DFT results

W2MoGeSi5(010) (space group Cm, monoclinic), film 9.1 angstroms in thickness; PBEsol; surface energy 2.40 J m-2
Ti2Pd3 (space group Cmcm), (001) surface, 9.1 Å film; EAM (force field); surface energy 1.42 J m-2
Fe3CoPdNi(010) (space group Amm2, orthorhombic), film 7.1 angstroms in thickness; PET-OMat-S (machine-learned potential); surface energy 2.12 J m-2
GeSi3C3Sn(010) (space group Cm, monoclinic), film 3.4 angstroms in thickness; PBE (remark: doubtful: it includes the strain energy of another functional's geometry); surface energy 1.32 J m-2
TiSnO4(100) (space group I-4m2, tetragonal), film 3.8 angstroms in thickness; PBE (remark: doubtful: it includes the strain energy of another functional's geometry); surface energy 0.55 J m-2
baddeleyite-type TiO2 (space group P21/c), (001) surface, 7.5 Å film; r²SCAN; surface energy 0.91 J m-2 [lab value: TiO2 (rutile, P42/mnm): mean surface energy = 2.2 J/m² (calorimetry)]
ScHfSi(10-10) (space group P63/mmc, hexagonal), film 12.1 angstroms in thickness; PBE (remark: doubtful: it includes the strain energy of another functional's geometry); surface energy 1.55 J m-2
Li4C2PN3 (space group Amm2), (110) surface, 4.0 Å film; PBEsol; surface energy 0.15 J m-2
TaW(110) (space group Cmme, orthorhombic), film 5.2 angstroms in thickness; r²SCAN; surface energy 3.35 J m-2
TiGeSi(010) (space group Fdd2, orthorhombic), film 4.3 angstroms in thickness; PET-OMAD-S (machine-learned potential); surface energy 1.70 J m-2
Sc2Ta2GaAs (space group F222), (110) surface, 4.5 Å film; r²SCAN; surface energy 1.69 J m-2
HfWO4(010) (space group Cmmm, orthorhombic), film 13.9 angstroms in thickness; r²SCAN; surface energy 0.97 J m-2
AlPO4(100) (space group I-4, tetragonal), film 7.6 angstroms in thickness; PBE (remark: doubtful: it includes the strain energy of another functional's geometry); surface energy 1.14 J m-2
CuRu3 (space group Pm-3m), (111) surface, 8.6 Å film; PBEsol; surface energy 2.18 J m-2
GaAl4P3As2 (space group Imm2), (100) surface, 7.9 Å film; PET-OMAD-S (machine-learned potential); surface energy 0.88 J m-2
bcc In(110), film 21.5 angstroms in thickness; PBE; surface energy 0.30 J m-2 [lab value: In (I4/mmm): mean surface energy = 0.63 J/m² (generally measured just below melting point)]